Computed values

With SevenNet-l3i5 (machine-learned potential), we obtain for an orthorhombic PdNiGeSi(1 0 0) slab [Pmn21, no. 31] (6.9 Å thick layer) a surface energy γ of 1.17 J/m^2.
Calculations on a trigonal AuCuSn2(10-10) slab [P-3m1, no. 164] (14.7 Å thick layer) with PET-OMat-S (machine-learned potential) yield a surface energy γ of 0.60 J/m^2.
With DFT-PBE, we obtain for a rhombohedral ordered Cd0.2Zn0.8S(11-20) slab [R3m, no. 160] (5.8 Å thick layer) (remark: doubtful: it includes the strain energy of another functional's geometry) a surface energy γ of 0.48 J/m^2.
Calculations on an orthorhombic Ta2O5(0 1 0) slab [Cmmm, no. 65] (13.1 Å thick layer) with optB88-vdW (remark: doubtful: it includes the strain energy of another functional's geometry) yield a surface energy γ of 0.95 J/m^2.
With MACE-MPA-0 (machine-learned potential), we obtain for an orthorhombic TiTa2Si6(0 0 1) slab [C222, no. 21] (19.7 Å thick layer) a surface energy γ of 1.98 J/m^2.
Calculations on a TiN(1 1 0) slab (8.9 Å thick layer) with WC (remark: doubtful: it includes the strain energy of another functional's geometry) yield a surface energy γ of 3.06 J/m^2.
Calculations on an orthorhombic Ru2NiAl3(0 1 0) slab [Cmmm, no. 65] (18.5 Å thick layer) with MACE-MPA-0 (machine-learned potential) yield a surface energy γ of 2.13 J/m^2.
Calculations on a rhombohedral PtCoO2(11-20) slab [R-3m, no. 166] (7.1 Å thick layer) with rev-vdW-DF2 (remark: doubtful: it includes the strain energy of another functional's geometry) yield a surface energy γ of 1.98 J/m^2.
Calculations on the (010) surface of TaWO4 [Cmmm] (14.2 Å film) with DFT-PBE yield a surface energy γ of 1.19 J/m^2.
Calculations on a trigonal Mg2Zn2S3Se(11-20) slab [P3m1, no. 156] (3.9 Å thick layer) with DFT (r2SCAN) yield a surface energy γ of 0.46 J/m^2.
Calculations on a tetragonal Al3NAs2(1 0 0) slab [I-4m2, no. 119] (3.8 Å thick layer) with DFT-PBE yield a surface energy γ of 0.54 J/m^2.
With DFT-PBEsol, we obtain for an orthorhombic PtNiGe2(0 1 0) slab [Pmc21, no. 26] (6.0 Å thick layer) a surface energy γ of 1.88 J/m^2.